Relaxed structures from a DFT study of CH3 adsorbed on Ir(111) precovered with 7.8 Cl per nm²

They can include metastable forms and reference structures, such as a clean host or a free molecule. Learned potentials proposed many of the starting structures, and made any amorphous part.

A slab (CCl8H3Ir96), relaxed in rev-vdW-DF2 with the first 64 atoms held:
108
Lattice="10.9144 0 0 -5.4572 9.4522 0 0 0 27.5" pbc="T T F"
Ir 1.364 0.788 6
Ir 4.093 0.788 6
Ir 6.822 0.788 6
Ir 9.55 0.788 6
Ir 0 3.151 6
Ir 2.729 3.151 6
Ir 5.457 3.151 6
Ir 8.186 3.151 6
Ir -1.364 5.514 6
Ir 1.364 5.514 6
Ir 4.093 5.514 6
Ir 6.822 5.514 6
Ir -2.729 7.877 6
Ir 0 7.877 6
Ir 2.729 7.877 6
Ir 5.457 7.877 6
Ir 0 0 8.228
Ir 2.729 0 8.228
Ir 5.457 0 8.228
Ir 8.186 0 8.228
Ir -1.364 2.363 8.228
Ir 1.364 2.363 8.228
Ir 4.093 2.363 8.228
Ir 6.822 2.363 8.228
Ir -2.729 4.726 8.228
Ir 0 4.726 8.228
Ir 2.729 4.726 8.228
Ir 5.457 4.726 8.228
Ir -4.093 7.089 8.228
Ir -1.364 7.089 8.228
Ir 1.364 7.089 8.228
Ir 4.093 7.089 8.228
Ir 0 1.575 10.456
Ir 2.729 1.575 10.456
Ir 5.457 1.575 10.456
Ir 8.186 1.575 10.456
Ir -1.364 3.938 10.456
Ir 1.364 3.938 10.456
Ir 4.093 3.938 10.456
Ir 6.822 3.938 10.456
Ir -2.729 6.301 10.456
Ir 0 6.301 10.456
Ir 2.729 6.301 10.456
Ir 5.457 6.301 10.456
Ir -4.093 8.665 10.456
Ir -1.364 8.665 10.456
Ir 1.364 8.665 10.456
Ir 4.093 8.665 10.456
Ir 1.364 0.788 12.684
Ir 4.093 0.788 12.684
Ir 6.822 0.788 12.684
Ir 9.55 0.788 12.684
Ir 0 3.151 12.684
Ir 2.729 3.151 12.684
Ir 5.457 3.151 12.684
Ir 8.186 3.151 12.684
Ir -1.364 5.514 12.684
Ir 1.364 5.514 12.684
Ir 4.093 5.514 12.684
Ir 6.822 5.514 12.684
Ir -2.729 7.877 12.684
Ir 0 7.877 12.684
Ir 2.729 7.877 12.684
Ir 5.457 7.877 12.684
Ir 5.465 0.001 14.879
Ir -1.349 2.352 14.937
Ir 1.363 2.354 14.947
Ir 4.089 2.36 14.857
Ir 6.83 2.352 14.879
Ir 0.012 4.714 14.867
Ir 2.751 4.728 14.888
Ir 5.467 4.731 14.943
Ir 8.176 4.723 14.881
Ir -1.37 7.095 14.876
Ir 1.377 7.087 14.907
Ir 4.107 7.093 14.97
Ir 6.811 7.096 14.963
Ir -5.45 9.447 14.983
Ir -2.734 9.446 14.95
Ir 2.749 9.443 14.96
Ir 5.455 1.571 17.006
Ir -1.338 3.932 17.039
Ir 0.001 6.303 17
Ir 2.748 1.576 17.079
Ir 8.175 1.572 17.096
Ir 1.388 3.947 17.07
Ir 4.122 3.908 17.056
Ir 6.826 3.907 17.078
Ir -2.732 6.296 17.06
Ir 2.74 6.286 17.096
Ir -1.333 8.673 17.08
Ir 1.366 8.668 17.096
Ir 0.006 1.593 17.165
Ir 5.467 6.278 17.167
Ir -4.061 8.656 17.168
Ir 4.06 8.662 17.2
Cl -1.483 5.488 18.999
Cl 3.842 2.43 19.083
Cl 7.439 2.672 19.141
Cl 1.93 5.246 19.129
Cl 0.093 8.658 19.153
C 3.815 8.66 19.305
Cl 0.058 2.008 19.437
Cl 5.512 5.857 19.441
Cl -3.588 8.652 19.431
H 8.734 0.109 19.625
H 3.272 7.763 19.623
H 4.83 8.656 19.718

A slab (CCl8H3Ir96), relaxed in rev-vdW-DF2 with the first 64 atoms held:
108
Lattice="10.9144 0 0 -5.4572 9.4522 0 0 0 27.5" pbc="T T F"
Ir 1.364 0.788 6
Ir 4.093 0.788 6
Ir 6.822 0.788 6
Ir 9.55 0.788 6
Ir 0 3.151 6
Ir 2.729 3.151 6
Ir 5.457 3.151 6
Ir 8.186 3.151 6
Ir -1.364 5.514 6
Ir 1.364 5.514 6
Ir 4.093 5.514 6
Ir 6.822 5.514 6
Ir -2.729 7.877 6
Ir 0 7.877 6
Ir 2.729 7.877 6
Ir 5.457 7.877 6
Ir 0 0 8.228
Ir 2.729 0 8.228
Ir 5.457 0 8.228
Ir 8.186 0 8.228
Ir -1.364 2.363 8.228
Ir 1.364 2.363 8.228
Ir 4.093 2.363 8.228
Ir 6.822 2.363 8.228
Ir -2.729 4.726 8.228
Ir 0 4.726 8.228
Ir 2.729 4.726 8.228
Ir 5.457 4.726 8.228
Ir -4.093 7.089 8.228
Ir -1.364 7.089 8.228
Ir 1.364 7.089 8.228
Ir 4.093 7.089 8.228
Ir 0 1.575 10.456
Ir 2.729 1.575 10.456
Ir 5.457 1.575 10.456
Ir 8.186 1.575 10.456
Ir -1.364 3.938 10.456
Ir 1.364 3.938 10.456
Ir 4.093 3.938 10.456
Ir 6.822 3.938 10.456
Ir -2.729 6.301 10.456
Ir 0 6.301 10.456
Ir 2.729 6.301 10.456
Ir 5.457 6.301 10.456
Ir -4.093 8.665 10.456
Ir -1.364 8.665 10.456
Ir 1.364 8.665 10.456
Ir 4.093 8.665 10.456
Ir 1.364 0.788 12.684
Ir 4.093 0.788 12.684
Ir 6.822 0.788 12.684
Ir 9.55 0.788 12.684
Ir 0 3.151 12.684
Ir 2.729 3.151 12.684
Ir 5.457 3.151 12.684
Ir 8.186 3.151 12.684
Ir -1.364 5.514 12.684
Ir 1.364 5.514 12.684
Ir 4.093 5.514 12.684
Ir 6.822 5.514 12.684
Ir -2.729 7.877 12.684
Ir 0 7.877 12.684
Ir 2.729 7.877 12.684
Ir 5.457 7.877 12.684
Ir 5.463 0.013 14.903
Ir 9.554 2.348 14.917
Ir 1.372 2.351 14.919
Ir 4.083 2.357 14.893
Ir 6.84 2.355 14.89
Ir 0.005 4.723 14.866
Ir 2.733 4.709 14.947
Ir 5.46 4.735 14.9
Ir -1.37 7.084 14.899
Ir 1.382 7.085 14.9
Ir 4.098 7.069 14.944
Ir -2.72 9.435 14.947
Ir 2.726 9.429 14.946
Ir 5.461 9.434 14.867
Ir 8.188 4.711 14.955
Ir 6.827 7.069 14.955
Ir 0.008 1.524 17.037
Ir 5.463 1.57 17.034
Ir 0.007 6.285 17.013
Ir 8.199 1.559 17.142
Ir -1.345 3.933 17.086
Ir 1.365 3.943 17.088
Ir 4.068 3.944 17.069
Ir 6.857 3.936 17.07
Ir -2.691 6.289 17.139
Ir -4.078 8.648 17.08
Ir 4.09 8.642 17.08
Ir -1.341 8.668 17.087
Ir 1.365 8.66 17.097
Ir 2.735 1.563 17.155
Ir 2.695 6.285 17.172
Ir 5.455 6.287 17.175
Cl 5.468 3.149 18.94
Cl 5.468 9.38 18.996
Cl 0.029 3.747 19.102
Cl 0.031 8.66 19.121
C 2.414 6.247 19.273
Cl -2.313 6.239 19.418
Cl 2.752 1.542 19.475
Cl 8.194 1.546 19.465
H 1.349 6.229 19.541
Cl 5.49 6.263 19.479
H 2.908 5.351 19.669
H 2.886 7.15 19.681

A slab (CCl8H3Ir96), relaxed in rev-vdW-DF2 with the first 64 atoms held:
108
Lattice="10.9144 0 0 -5.4572 9.4522 0 0 0 27.5" pbc="T T F"
Ir 1.364 0.788 6
Ir 4.093 0.788 6
Ir 6.822 0.788 6
Ir 9.55 0.788 6
Ir 0 3.151 6
Ir 2.729 3.151 6
Ir 5.457 3.151 6
Ir 8.186 3.151 6
Ir -1.364 5.514 6
Ir 1.364 5.514 6
Ir 4.093 5.514 6
Ir 6.822 5.514 6
Ir -2.729 7.877 6
Ir 0 7.877 6
Ir 2.729 7.877 6
Ir 5.457 7.877 6
Ir 0 0 8.228
Ir 2.729 0 8.228
Ir 5.457 0 8.228
Ir 8.186 0 8.228
Ir -1.364 2.363 8.228
Ir 1.364 2.363 8.228
Ir 4.093 2.363 8.228
Ir 6.822 2.363 8.228
Ir -2.729 4.726 8.228
Ir 0 4.726 8.228
Ir 2.729 4.726 8.228
Ir 5.457 4.726 8.228
Ir -4.093 7.089 8.228
Ir -1.364 7.089 8.228
Ir 1.364 7.089 8.228
Ir 4.093 7.089 8.228
Ir 0 1.575 10.456
Ir 2.729 1.575 10.456
Ir 5.457 1.575 10.456
Ir 8.186 1.575 10.456
Ir -1.364 3.938 10.456
Ir 1.364 3.938 10.456
Ir 4.093 3.938 10.456
Ir 6.822 3.938 10.456
Ir -2.729 6.301 10.456
Ir 0 6.301 10.456
Ir 2.729 6.301 10.456
Ir 5.457 6.301 10.456
Ir -4.093 8.665 10.456
Ir -1.364 8.665 10.456
Ir 1.364 8.665 10.456
Ir 4.093 8.665 10.456
Ir 1.364 0.788 12.684
Ir 4.093 0.788 12.684
Ir 6.822 0.788 12.684
Ir 9.55 0.788 12.684
Ir 0 3.151 12.684
Ir 2.729 3.151 12.684
Ir 5.457 3.151 12.684
Ir 8.186 3.151 12.684
Ir -1.364 5.514 12.684
Ir 1.364 5.514 12.684
Ir 4.093 5.514 12.684
Ir 6.822 5.514 12.684
Ir -2.729 7.877 12.684
Ir 0 7.877 12.684
Ir 2.729 7.877 12.684
Ir 5.457 7.877 12.684
Ir 8.187 0.004 14.858
Ir 1.356 2.365 14.876
Ir 4.109 2.359 14.866
Ir 6.828 2.369 14.947
Ir 2.726 4.735 14.881
Ir 5.475 4.717 14.938
Ir 1.365 7.078 14.943
Ir 4.106 7.086 14.879
Ir -5.454 9.445 14.878
Ir -2.72 9.441 14.906
Ir 0.01 9.432 14.888
Ir -1.362 2.37 14.951
Ir -2.721 4.723 14.983
Ir -0.011 4.732 14.964
Ir -4.075 7.076 14.96
Ir -1.361 7.075 14.97
Ir 2.727 1.574 16.999
Ir 4.11 3.919 17.039
Ir 4.097 8.668 17.004
Ir 0.008 1.543 17.081
Ir 5.46 1.551 17.07
Ir 8.195 1.557 17.08
Ir 1.367 3.944 17.06
Ir 2.759 6.313 17.077
Ir 5.455 6.312 17.096
Ir -4.095 8.66 17.095
Ir -1.347 8.662 17.095
Ir 1.405 8.655 17.057
Ir -1.341 3.914 17.169
Ir 6.808 3.924 17.166
Ir -2.744 6.33 17.2
Ir 0.025 6.304 17.167
Cl 2.689 3.273 19.001
Cl 7.982 0.193 19.088
Cl 4.594 0.436 19.126
Cl 4.134 6.405 19.142
Cl 0.731 0.316 19.152
C -2.859 6.541 19.306
Cl -1.099 3.508 19.431
Cl 6.477 3.672 19.438
Cl 0.413 6.488 19.439
H 7.007 6.557 19.627
H -2.352 7.459 19.624
H -2.351 5.662 19.719

A slab (CCl8H3Ir96), relaxed in rev-vdW-DF2 with the first 64 atoms held:
108
Lattice="10.9144 0 0 -5.4572 9.4522 0 0 0 27.5" pbc="T T F"
Ir 1.364 0.788 6
Ir 4.093 0.788 6
Ir 6.822 0.788 6
Ir 9.55 0.788 6
Ir 0 3.151 6
Ir 2.729 3.151 6
Ir 5.457 3.151 6
Ir 8.186 3.151 6
Ir -1.364 5.514 6
Ir 1.364 5.514 6
Ir 4.093 5.514 6
Ir 6.822 5.514 6
Ir -2.729 7.877 6
Ir 0 7.877 6
Ir 2.729 7.877 6
Ir 5.457 7.877 6
Ir 0 0 8.228
Ir 2.729 0 8.228
Ir 5.457 0 8.228
Ir 8.186 0 8.228
Ir -1.364 2.363 8.228
Ir 1.364 2.363 8.228
Ir 4.093 2.363 8.228
Ir 6.822 2.363 8.228
Ir -2.729 4.726 8.228
Ir 0 4.726 8.228
Ir 2.729 4.726 8.228
Ir 5.457 4.726 8.228
Ir -4.093 7.089 8.228
Ir -1.364 7.089 8.228
Ir 1.364 7.089 8.228
Ir 4.093 7.089 8.228
Ir 0 1.575 10.456
Ir 2.729 1.575 10.456
Ir 5.457 1.575 10.456
Ir 8.186 1.575 10.456
Ir -1.364 3.938 10.456
Ir 1.364 3.938 10.456
Ir 4.093 3.938 10.456
Ir 6.822 3.938 10.456
Ir -2.729 6.301 10.456
Ir 0 6.301 10.456
Ir 2.729 6.301 10.456
Ir 5.457 6.301 10.456
Ir -4.093 8.665 10.456
Ir -1.364 8.665 10.456
Ir 1.364 8.665 10.456
Ir 4.093 8.665 10.456
Ir 1.364 0.788 12.684
Ir 4.093 0.788 12.684
Ir 6.822 0.788 12.684
Ir 9.55 0.788 12.684
Ir 0 3.151 12.684
Ir 2.729 3.151 12.684
Ir 5.457 3.151 12.684
Ir 8.186 3.151 12.684
Ir -1.364 5.514 12.684
Ir 1.364 5.514 12.684
Ir 4.093 5.514 12.684
Ir 6.822 5.514 12.684
Ir -2.729 7.877 12.684
Ir 0 7.877 12.684
Ir 2.729 7.877 12.684
Ir 5.457 7.877 12.684
Ir 2.754 0.004 14.893
Ir 5.453 0.005 14.945
Ir 8.178 0.005 14.946
Ir -1.349 2.346 14.898
Ir 1.382 2.373 14.898
Ir 6.813 2.361 14.933
Ir -2.725 4.719 14.884
Ir -0.009 4.718 14.943
Ir 5.447 4.709 14.894
Ir -4.09 7.108 14.898
Ir -1.37 7.081 14.936
Ir 1.364 7.089 14.862
Ir 4.096 7.074 14.935
Ir 5.448 9.443 14.881
Ir 4.087 2.366 14.965
Ir 2.727 4.713 14.951
Ir 0.001 1.561 17.024
Ir 6.797 3.925 17.039
Ir -4.09 8.644 17.046
Ir 2.761 1.579 17.082
Ir 8.202 1.57 17.099
Ir -1.364 3.913 17.082
Ir -2.702 6.295 17.071
Ir -0.001 6.294 17.067
Ir 2.728 6.302 17.067
Ir 5.455 6.318 17.057
Ir -1.363 8.644 17.137
Ir 1.367 8.66 17.074
Ir 5.485 1.563 17.195
Ir 1.342 3.935 17.155
Ir 4.097 3.937 17.172
Ir 4.098 8.649 17.151
Cl 1.383 0.784 18.943
Cl 6.873 5.599 18.982
Cl 1.38 7.093 18.994
Cl 8.842 2.72 19.134
C 5.666 1.498 19.3
Cl 1.034 3.937 19.448
Cl -1.569 8.292 19.436
Cl 4.11 4.226 19.463
Cl 4.155 8.584 19.473
H 6.25 0.624 19.614
H 6.152 2.419 19.641
H 4.65 1.438 19.706

A slab (Cl8Ir96), relaxed in rev-vdW-DF2 with the first 64 atoms held:
104
Lattice="10.9144 0 0 -5.4572 9.4522 0 0 0 27.5" pbc="T T F"
Ir 1.364 0.788 6
Ir 4.093 0.788 6
Ir 6.822 0.788 6
Ir 9.55 0.788 6
Ir 0 3.151 6
Ir 2.729 3.151 6
Ir 5.457 3.151 6
Ir 8.186 3.151 6
Ir -1.364 5.514 6
Ir 1.364 5.514 6
Ir 4.093 5.514 6
Ir 6.822 5.514 6
Ir -2.729 7.877 6
Ir 0 7.877 6
Ir 2.729 7.877 6
Ir 5.457 7.877 6
Ir 0 0 8.228
Ir 2.729 0 8.228
Ir 5.457 0 8.228
Ir 8.186 0 8.228
Ir -1.364 2.363 8.228
Ir 1.364 2.363 8.228
Ir 4.093 2.363 8.228
Ir 6.822 2.363 8.228
Ir -2.729 4.726 8.228
Ir 0 4.726 8.228
Ir 2.729 4.726 8.228
Ir 5.457 4.726 8.228
Ir -4.093 7.089 8.228
Ir -1.364 7.089 8.228
Ir 1.364 7.089 8.228
Ir 4.093 7.089 8.228
Ir 0 1.575 10.456
Ir 2.729 1.575 10.456
Ir 5.457 1.575 10.456
Ir 8.186 1.575 10.456
Ir -1.364 3.938 10.456
Ir 1.364 3.938 10.456
Ir 4.093 3.938 10.456
Ir 6.822 3.938 10.456
Ir -2.729 6.301 10.456
Ir 0 6.301 10.456
Ir 2.729 6.301 10.456
Ir 5.457 6.301 10.456
Ir -4.093 8.665 10.456
Ir -1.364 8.665 10.456
Ir 1.364 8.665 10.456
Ir 4.093 8.665 10.456
Ir 1.364 0.788 12.684
Ir 4.093 0.788 12.684
Ir 6.822 0.788 12.684
Ir 9.55 0.788 12.684
Ir 0 3.151 12.684
Ir 2.729 3.151 12.684
Ir 5.457 3.151 12.684
Ir 8.186 3.151 12.684
Ir -1.364 5.514 12.684
Ir 1.364 5.514 12.684
Ir 4.093 5.514 12.684
Ir 6.822 5.514 12.684
Ir -2.729 7.877 12.684
Ir 0 7.877 12.684
Ir 2.729 7.877 12.684
Ir 5.457 7.877 12.684
Ir 5.453 0.002 14.877
Ir 8.192 0 14.931
Ir -1.357 2.361 14.943
Ir 1.359 2.359 14.944
Ir 4.092 2.354 14.875
Ir 6.828 2.362 14.86
Ir 0.001 4.713 14.871
Ir 2.744 4.717 14.88
Ir 5.456 4.726 14.948
Ir 8.168 4.727 14.892
Ir -1.365 7.088 14.913
Ir 1.375 7.093 14.882
Ir 4.103 7.077 14.938
Ir 0.024 0.003 14.956
Ir -4.094 7.092 14.971
Ir -2.726 9.446 14.963
Ir 5.474 1.568 17.008
Ir 1.355 3.934 17.044
Ir 0.014 6.303 17.005
Ir 2.754 1.575 17.102
Ir 8.188 1.555 17.089
Ir -1.37 3.946 17.081
Ir 4.109 3.907 17.083
Ir 6.81 3.909 17.067
Ir -2.723 6.279 17.094
Ir 2.759 6.318 17.081
Ir -1.326 8.671 17.096
Ir 1.389 8.675 17.105
Ir 4.082 8.661 17.079
Ir -0.007 1.584 17.166
Ir 5.446 6.292 17.161
Ir -4.067 8.659 17.172
Cl 1.471 5.479 18.994
Cl 7.089 2.462 19.085
Cl 3.481 2.679 19.139
Cl -1.929 5.247 19.132
Cl 0.039 8.662 19.148
Cl -3.676 8.653 19.439
Cl -0.161 1.832 19.452
Cl 5.242 6.058 19.45
